DFT results

When H-decorated asymmetric Σ75 (3 -4 0)/(2 -11 10) GB (52.2°) in fcc Cu (lowest-energy configuration from the search, coverage 4.17 nm⁻²) is calculated with PBEsol + Landauer transport (remark: the same calculation in r2SCAN missed its lab check on pure metals' clean boundaries; the solute changed the boundary's structure; may depend on the cell's size; may not be converged), the change in specific resistance relative to the clean grain boundary is 0.059 fΩ m², the resistance–area product (RA) is 0.254 fΩ m², the mean probability of electron backscattering at the interface is 22.9 % and the Landauer conductance per unit area is 0.9015 ×10¹⁵ S/m².
When B at the Σ7(321)[-111] symmetric tilt GB in fcc Ir (interstitial occupancy, solute areal density of 1.21×10¹⁴ cm⁻²) is calculated with LAK + Landauer transport (remark: the same calculation in r2SCAN missed its lab check on pure metals' clean boundaries; may not be converged), the change in specific resistance relative to the clean grain boundary is -0.063 fΩ m², the resistance–area product (RA) is 0.754 fΩ m², the mean probability of electron backscattering at the interface is 59.8 % and the Landauer conductance per unit area is 0.7929 ×10¹⁵ S/m².
When tungsten incorporated on the nickel sublattice at the Σ5 (310) symmetric tilt grain boundary about [001] in CsCl-type NiAl (with 1.29 solute atoms per square nanometre) is calculated with r2SCAN + Landauer transport (remark: this method missed its lab check on pure metals' clean boundaries; may not be converged), the change in specific resistance relative to the clean grain boundary is 0.325 fΩ m², the resistance–area product (RA) is 0.900 fΩ m², the mean probability of electron backscattering at the interface is 47.4 % and the Landauer conductance per unit area is 0.5266 ×10¹⁵ S/m².
When interstitial C at the asymmetric 64° grain boundary (8 -9 1 12)/(3 2 -5 -18) in hcp Ru (site ranked 3 of 106 from the most stable by a learned potential, 0.8 solute atoms per nm²) is calculated with LAK + Landauer transport (remark: the same calculation in r2SCAN missed its lab check on pure metals' clean boundaries), the change in specific resistance relative to the clean grain boundary is -0.010 fΩ m², the resistance–area product (RA) is 0.689 fΩ m², the mean electron reflectance with the (8 -9 1 12) grain as the incident side is 53.4 %, the mean electron reflectance with the (3 2 -5 -18) grain as the incident side is 55.4 % and the Landauer conductance per unit area is 0.7898 ×10¹⁵ S/m².
When Co at the Σ11 [1-10] symmetric tilt grain boundary with (113) boundary plane in fcc Rh (solute in place of Rh, solute density per area 8.35 nm⁻²) is calculated with r2SCAN + Landauer transport (remark: this method missed its lab check on pure metals' clean boundaries; what a magnetic solute adds depends strongly on the functional; may not be converged), the change in specific resistance relative to the clean grain boundary is 0.228 fΩ m², the resistance–area product (RA) is 0.422 fΩ m², the mean probability of electron backscattering at the interface is 49.8 % and the Landauer conductance per unit area is 1.181 ×10¹⁵ S/m².
When interstitial O solute at the (111) twin interface in NiSi with the MnP structure (with 2.63 solute atoms per square nanometre) is calculated with r2SCAN + Landauer transport (remark: this method missed its lab check on pure metals' clean boundaries; may not be converged), the change in specific resistance relative to the clean grain boundary is 0.3 fΩ m², the resistance–area product (RA) is 1.85 fΩ m², the mean probability of electron backscattering at the interface is 53.1 % and the Landauer conductance per unit area is 0.2871 ×10¹⁵ S/m².
We ran r2SCAN + Landauer transport on Ni substituting for Ru at the Σ3 (111)[1-10] symmetric tilt grain boundary in CsCl-type RuAl (6.49 solute atoms per nm²) (remark: this method missed its lab check on pure metals' clean boundaries; the solute hardly binds there; the solute's site lies off the boundary plane; may not be converged) and found that its change in specific resistance relative to the clean grain boundary is -0.59 fΩ m², its resistance–area product (RA) is 0.915 fΩ m², its mean probability of electron backscattering at the interface is 55.9 % and its Landauer conductance per unit area is 0.6115 ×10¹⁵ S/m².
When the Cl-decorated Σ17 [001](530) symmetric tilt GB of bcc-Mo (solute in place of Mo, solute density per area 1.15 nm⁻²) is calculated with LAK + Landauer transport (remark: the same calculation in r2SCAN missed its lab check on pure metals' clean boundaries; may not be converged), the change in specific resistance relative to the clean grain boundary is 0.022 fΩ m², the resistance–area product (RA) is 0.958 fΩ m², the mean probability of electron backscattering at the interface is 52.6 % and the Landauer conductance per unit area is 0.5483 ×10¹⁵ S/m².
We ran LAK + Landauer transport on Cl substituting for Cu at the (211) twin boundary in θ-CuAl2 (with 2.71 solute atoms per square nanometre) (remark: the same calculation in r2SCAN missed its lab check on pure metals' clean boundaries; may include another fault beside the boundary; the solute changed the boundary's structure; may not be converged) and found that its change in specific resistance relative to the clean grain boundary is 0.178 fΩ m², its resistance–area product (RA) is 1.13 fΩ m², its mean probability of electron backscattering at the interface is 51.2 % and its Landauer conductance per unit area is 0.4548 ×10¹⁵ S/m².
We ran PBEsol + Landauer transport on Ti_Sc substitution at the Σ5 (310)[001] STGB in Cu3Au-type Al3Sc (with 0.95 solute atoms per square nanometre) (remark: the same calculation in r2SCAN missed its lab check on pure metals' clean boundaries; may not be converged) and found that its change in specific resistance relative to the clean grain boundary is -0.040 fΩ m², its resistance–area product (RA) is 1.72 fΩ m², its mean probability of electron backscattering at the interface is 50.0 % and its Landauer conductance per unit area is 0.2905 ×10¹⁵ S/m².
When H at the asymmetric 61.9° grain boundary (1 -5 5)/(-7 -1 1) (Σ17) in fluorite CoSi2 (lowest-energy configuration from the search, coverage 3.96 nm⁻²) is calculated with PBEsol + Landauer transport (remark: the same calculation in r2SCAN missed its lab check on pure metals' clean boundaries; may depend on the cell's size; may not be converged), the change in specific resistance relative to the clean grain boundary is -0.25 fΩ m², the resistance–area product (RA) is 2.61 fΩ m², the mean electron reflectance with the (1 -5 5) grain as the incident side is 67.8 %, the mean electron reflectance with the (-7 -1 1) grain as the incident side is 67.6 % and the Landauer conductance per unit area is 0.2596 ×10¹⁵ S/m².